DFT results

## α-zirconium nitride bromide, -1.6% biaxial strain parallel to (001)
r²SCAN+D3(BJ) results
longest Zr bond length in the first coordination shell: 2.138 angstrom
(001) out-of-plane strain: 1.373 %

## ZrTi3Si2Ge2 (Pmm2, no. 25), 8 GPa
DFT (PBE) results
longest Zr bond length in the first coordination shell: 2.924 angstrom
volume strain εV: -6.911 %

## monoclinic zirconium oxide, +3% biaxial strain parallel to (001)
DFT (PBEsol) results
longest Zr bond length in the first coordination shell: 2.317 angstrom
(001) out-of-plane strain: -2.528 %

## Zr2HfTiO8 (Immm, no. 71), -1.6% biaxial strain parallel to (001)
DFT (PBEsol) results
longest Zr bond length in the first coordination shell: 2.109 angstrom
(001) out-of-plane strain: 0.580 %

## Zr2TiGeO8 (Cm), -2.4% biaxial strain in the (010) plane
r2SCAN meta-GGA results
longest Zr bond length in the first coordination shell: 2.199 angstrom
(010) out-of-plane strain: 2.004 %

## ZrTi5N6 (C2/m, no. 12), uniaxially strained by +2.4% along [010]
DFT (PBEsol) results
longest Zr bond length in the first coordination shell: 2.202 angstrom
mean ε_trans: -0.591 %

## Hf2ZrTiO8 (Pm), -3.6% uniaxial strain along [001]
DFT (PBEsol) results
longest Zr bond length in the first coordination shell: 2.308 angstrom
mean ε_trans: 1.358 %

## Hf3ZrCN3 (Pmm2, no. 25), -2% biaxial strain parallel to (001)
DFT (PBEsol) results
longest Zr bond length in the first coordination shell: 2.307 angstrom
(001) out-of-plane strain: 1.327 %

## Hf5Zr2C7 (C2/m, no. 12), -3% biaxial strain parallel to (100)
DFT (PBEsol) results
longest Zr bond length in the first coordination shell: 2.306 angstrom
(100) out-of-plane strain: 1.721 %

## Cr4ZrMo3N8 (Cm), -1.2% uniaxial strain along [010]
DFT (PBEsol) results
longest Zr bond length in the first coordination shell: 2.279 angstrom
mean ε_trans: 0.299 %

## Zr2Ti3N5 (C2/m, no. 12), 4.5 GPa
r2SCAN meta-GGA results
longest Zr bond length in the first coordination shell: 2.282 angstrom
volume strain εV: -1.637 %

## Zr5CN4 (C2/m, no. 12), +1% biaxial strain parallel to (001)
DFT (PBEsol) results
longest Zr bond length in the first coordination shell: 2.335 angstrom
(001) out-of-plane strain: -0.566 %

## ZrCl4 (zirconium(IV) chloride) (P2/c, no. 13), 8 GPa
r²SCAN+D3(BJ) results
longest Zr bond length in the first coordination shell: 2.605 angstrom
volume strain εV: -21.53 %

## Hf2Zr2AuCu (C2/m, no. 12), -3% biaxial strain parallel to (010)
DFT (PBEsol) results
longest Zr bond length in the first coordination shell: 3.313 angstrom
(010) out-of-plane strain: 3.272 %

## ZrPtS4 (C2/m, no. 12), uniaxially strained by -1.6% along [001]
rVV10 results
longest Zr bond length in the first coordination shell: 2.589 angstrom
mean ε_trans: 0.543 %

## BaPbZr2O6 (Pmm2, no. 25), uniaxially strained by -1.6% along [001]
DFT (PBEsol) results
longest Zr bond length in the first coordination shell: 2.133 angstrom
mean ε_trans: 0.425 %

## Sr2HfZrO6 (Amm2, no. 38)
DFT (PBE) results
longest Zr bond length in the first coordination shell: 2.121 angstrom

## SrZrO3 (strontium zirconium oxide) (Imma, no. 74)
DFT (PBE) results
longest Zr bond length in the first coordination shell: 2.109 angstrom

## ZrTa4C5 (C2/m), +1.2% biaxial strain in the (001) plane
DFT (PBE) results
longest Zr bond length in the first coordination shell: 2.330 angstrom
(001) out-of-plane strain: -0.605 %

## Nb3ZrO8 (Cmmm, no. 65), +1.2% biaxial strain parallel to (010)
r2SCAN meta-GGA results
longest Zr bond length in the first coordination shell: 2.216 angstrom
(010) out-of-plane strain: -0.817 %

## ZrTiSi2 (Pmmn, no. 59), 12 GPa
DFT (PBEsol) results
longest Zr bond length in the first coordination shell: 2.952 angstrom
volume strain εV: -7.663 %

## ZrTi5N4O6 (Cm, no. 8), -1% biaxial strain parallel to (001)
DFT (PBE) results
longest Zr bond length in the first coordination shell: 2.278 angstrom
(001) out-of-plane strain: 0.671 %

## HfZrO4 (hafnium zirconate) (Pc, no. 7), -1.5% biaxial strain parallel to (001)
DFT (PBE) results
longest Zr bond length in the first coordination shell: 2.295 angstrom
(001) out-of-plane strain: 1.445 %

## ZrTiO4 (P21212), -1% biaxial strain in the (010) plane
DFT (PBE) results
longest Zr bond length in the first coordination shell: 2.214 angstrom
(010) out-of-plane strain: 0.897 %

## Zr3GeO8 (Immm, no. 71)
DFT (PBE) results
longest Zr bond length in the first coordination shell: 2.149 angstrom

## ZrTi3O8 (Cmmm, no. 65), -2.4% biaxial strain parallel to (010)
DFT (PBE) results
longest Zr bond length in the first coordination shell: 2.107 angstrom
(010) out-of-plane strain: 0.795 %

## Zr2NbRu3Si3 (Amm2, no. 38)
DFT (PBEsol) results
longest Zr bond length in the first coordination shell: 3.018 angstrom

## HfZrW3Ti3Si8 (Pmm2, no. 25)
DFT (PBE) results
longest Zr bond length in the first coordination shell: 3.136 angstrom

## ZrCS (C2/m, no. 12), -2% biaxial strain parallel to (001)
DFT (PBE) results
longest Zr bond length in the first coordination shell: 2.723 angstrom
(001) out-of-plane strain: 1.461 %

## Zr5TiN6 (Pmmm, no. 47), -3% biaxial strain parallel to (001)
r2SCAN meta-GGA results
longest Zr bond length in the first coordination shell: 2.307 angstrom
(001) out-of-plane strain: 2.042 %

## Sr2ZrTiO6 (Amm2, no. 38), 4 GPa
DFT (PBEsol) results
longest Zr bond length in the first coordination shell: 2.070 angstrom
volume strain εV: -2.611 %

## HfZr3O8 (Amm2)
DFT (PBEsol) results
longest Zr bond length in the first coordination shell: 2.078 angstrom